Calculated properties

According to hybrid DFT (HSE06), Fe on Ga's site next to S on N's site in wurtzite GaN in P63mc (charge 0, spin 2, about Cs symmetry) has a spin population summed over all Fe atoms of 3.58 electrons, a spin population summed over all Ga atoms of 0.07 electrons, a spin population summed over all N atoms of 0.29 electrons and a spin population summed over all S atoms of 0.05 electrons.

According to r2SCAN+rVV10, the etch step (*N)2(*NH)SiF + HF(g) + H2O(g) → (*N)2SiF2···*NH2 + H2O(g) (HF adding across the Si-N back bond (to *NH), with H2O as the proton's relay) on a-Si$_3$N$_4$ slab carrying 4.3 F and 4.3 NH per nm² of surface (Si site, starting neighbours F 1.59 Å, N 1.69 Å, N 1.80 Å, N 1.84 Å, 1.16 nm² surface cell) (remark: not checked against measurements; one patch of a glass that a learned potential made; one site of one small amorphous model; the surface is metastable, as it has a lower form) has an energy change on co-adsorbing the two unreacted molecules (negative means bound) of -1.34 eV.

According to HISS, a $\mathrm{Re_{Ti}}$ center in tetragonal SrTiO$_3$ in #140 (total magnetic moment 1 μB for q = +2 and 2 μB for q = +1) (remark: depends on the cell's size; may include a distortion of the host itself; such values missed their lab check) has a Franck–Condon relaxation energy in charge state +2 after a vertical transition from charge state +1 of 1.06 eV, a dimensionless Huang–Rhys coupling constant S for the defect relaxing in charge state +2 from its charge +1 geometry of 17, an effective phonon energy ħΩ in charge state +2, along the +2/+1 configuration coordinate of 54 meV, a Franck–Condon relaxation energy in charge state +1 after a vertical transition from charge state +2 of 1.05 eV, a dimensionless Huang–Rhys coupling constant S for the defect relaxing in charge state +1 from its charge +2 geometry of 17 and an effective phonon energy ħΩ in charge state +1, along the +2/+1 configuration coordinate of 53 meV.

At the PBEsol on rescaled r2SCAN geometries level, Br trapped at a vacancy of Al in CoAl in Pm-3m (remark: not checked against measurements; run without spin, though r2SCAN would give the crystal moments; the small cell strains the interstitial, raising its energy) shows a log₁₀ c$_v$ for 50% Br trapping at 100 °C (c$_v$ in vacancies per host atom) of -102.5, a log₁₀ c$_v$ for 50% Br trapping at 400 °C (c$_v$ in vacancies per host atom) of -57.1 and a log₁₀ c$_v$ for 50% Br trapping at 800 °C (c$_v$ in vacancies per host atom) of -36.0.

According to HSE06 on r2SCAN geometries, a Zn atom (bonded to 4 O; 3.49 Å from the defect) at an O vacancy holding one H (charge -1; as H on metal; the missing O was bonded to 2 Ga and 1 Zn; nearest metals Ga at 1.2 Å, Ga at 1.7 Å, Zn at 2.7 Å, Ga at 3.5 Å and Zn at 3.6 Å) in amorphous Ga-Zn oxide (Ga:Zn = 1:1) (remark: such values missed their lab check; a learned potential made the glass; metals trap two of the electrons) has a ⁶⁷Zn quadrupolar coupling constant C_Q of 18.0 MHz.

According to r2SCAN+rVV10, one CH4 molecule in amorphous GeSe2 (at one cell's lowest site, centred 3.43 Å from the nearest atom of the undisturbed glass, closest contact H to Se 2.87 Å, at rest) (remark: a learned potential made the glass) has a net Bader charge on the molecule of -0.05 e, a maximum bond length in the molecule of 1.094 Å, a displacement of the most displaced atom of the amorphous host of 0.24 Å and a strain energy E$_{strain}$ of the host glass of 0.02 eV.

According to hybrid DFT (HSE06), the $\mathrm{Lu_{Hf}}$–$\mathrm{Cu_{i}}$ center in monoclinic HfO$_2$ (charge +1, spin 1/2, about C1 symmetry, nucleus: O with 1 Cu at 1.92 Å and 3 Hf at 2.14 to 2.21 Å, 1.92 Å from the atom with the most spin) has a ¹⁷O principal hyperfine coupling constant (smallest in magnitude) of -24.0 MHz, a ¹⁷O A-tensor eigenvalue of intermediate magnitude of -24.3 MHz, a largest-magnitude principal value of the ¹⁷O hyperfine tensor of -73.1 MHz and a core spin-polarisation contribution to A$_{iso}$(¹⁷O) of 13.0 MHz.

At the HSE06 on r2SCAN geometries level, an O atom (bonded to 1 In and 3 Zn; 3.38 Å from the defect) at interstitial H (charge -1; as H on metal; nearest metals Zn at 1.8 Å, In at 2.0 Å, In at 2.1 Å, Zn at 2.9 Å and Zn at 2.9 Å) in non-crystalline In-Zn oxide of metal composition In:Zn = 1:2 (remark: such values missed their lab check; a learned potential made the glass; usually not the lowest form at this charge; includes a lasting rearrangement of the glass) shows a nuclear quadrupole coupling constant C_Q of ¹⁷O of -3.22 MHz.

At the PW6B95-D3(BJ)//ωB97X-D3(BJ) level, the gas-phase protolysis Rh(CH2CHCHCH2)Cp + HI → Rh(CH$_2$CHCHCH$_2$)I + CpH (remark: the same calculation in ωB97M-V missed its lab check on activation energies; the saddle lies below the separated products) shows an activation enthalpy at 298 K relative to the separated reactants on the singlet surface of 60.9 kJ/mol.

At the ωB97M-V/SMD//B3LYP-D4 with no outer waters level, aqueous [Mn(C6H5O2)(H2O)4]⁺ (octahedral, sextet, ligand bound by 1 phenolic O and 1 phenolic OH, protonated at coordinated phenolic O; ligand, in any protonation state: catecholate) shows an orbital energy of the HOMO of -7.728 eV, an orbital energy of the possibly diffuse LUMO of 0.427 eV, a continuum solvation energy of -360.2 kJ/mol and a μ about the COM of 18.00 D.

According to HISS, a $\mathrm{Pt_{Al}}$ center in AlN (total magnetic moment 1 μB for q = +2 and 2 μB for q = +1) (remark: such values missed their lab check) has a Franck–Condon relaxation energy in charge state +2 after a vertical transition from charge state +1 of 0.68 eV, a dimensionless Huang–Rhys coupling constant S for the defect relaxing in charge state +2 from its charge +1 geometry of 12, an effective phonon energy ħΩ in charge state +2, along the +2/+1 configuration coordinate of 46 meV, a Franck–Condon relaxation energy in charge state +1 after a vertical transition from charge state +2 of 0.75 eV, a dimensionless Huang–Rhys coupling constant S for the defect relaxing in charge state +1 from its charge +2 geometry of 13 and an effective phonon energy ħΩ in charge state +1, along the +2/+1 configuration coordinate of 48 meV.

At the hybrid DFT (HSE06) level, an As-vacancy defect close to the HfO$_2$-on-InAs(001) interface (InAs termination: In) (8.1 Å into the InAs from interface 1, the upper cation-terminated (001) face of InAs against HfO$_2$, site bonded to 4 In) (remark: one site in one model; one charge is only metastable; this method missed its lab check) shows a trap energy E$_T$ − E$_v$ in InAs band-edge reference, vertical transition +1 → 0 of 1.08 eV, an energy gained by relaxing the defect in charge state 0 from the geometry of charge state +1 of 0.32 eV, a trap energy E$_T$ − E$_v$ in InAs band-edge reference, vertical transition 0 → +1 of 0.31 eV, an energy gained by relaxing the defect in charge state +1 from the geometry of charge state 0 of 0.45 eV and a ΔQ (+1/0) of 10.9 amu^½ Å.

At the DD-PBE0 on HSE06 geometries level, F on C's site next to vanadium (V, which isn't a vacancy) on Si's site in 4H-SiC in P63mc (4H polytype, charge +2, spin 1, on the hexagonal site of C and the quasi-cubic site of Si, about C1 symmetry, nucleus: V with 3 C at 1.99 to 2.03 Å and 1 F at 2.06 Å, part of the defect and with the most spin) (remark: transition-metal guests' couplings missed their lab check; the orbital term is left out, and may be large) shows an A$_{iso}$(⁵¹V) of -76.9 MHz and an axial anisotropy (A$_∥$ − A$_{iso}$)/2 of the ⁵¹V hyperfine tensor of 13.7 MHz.

At the DFT (r2SCAN) level, V-substituted 4H-SiC (P63mc, dopant concentration 7.6×10²⁰ cm⁻³, 1.56% of Si positions) (periodic array of neutral dopants, site beside 4 C (quasi-cubic), at the undoped r2SCAN lattice, site symmetry m) (remark: not checked against measurements; another form is close in energy, and other methods may prefer it) shows a mean nearest-neighbour distance of vanadium of 1.972 Å, a distance from V to its closest neighboring atom of 1.958 Å, a length of the longest bond between vanadium and its nearest neighbours of 1.993 Å, a displacement Δr of V relative to the host lattice site of 0.05 Å, a total moment μ$_{tot}$ per dopant of 1 μB and a mean undoped-host bond length at the substitution site of 1.885 Å.

At the r2SCAN+rVV10//rev-vdW-DF2 level, the reaction Al(CH$_3$)$_2$* + CuCl* → Al(CH$_3$)$_2$Cl* + Cu* on Al/Cu-terminated θ-CuAl$_2$(101) (remark: this method puts whole depositions too far uphill) shows a reaction energy for separately adsorbed reactants and products of -0.28 eV.

According to LAK on r2SCAN geometries, an O atom (bonded to 2 Ga and 1 Zn; 2.93 Å from the defect) at interstitial H (charge -1; as H on metal; nearest metals Zn at 1.7 Å, Ga at 1.7 Å, Zn at 2.5 Å, Ga at 2.9 Å and Ga at 3.1 Å) in non-crystalline Ga-Zn oxide of metal composition Ga:Zn = 5:1 (remark: such values missed their lab check; a learned potential made the glass; usually not the lowest form at this charge) has a nuclear quadrupole coupling constant C_Q of ¹⁷O of 4.93 MHz.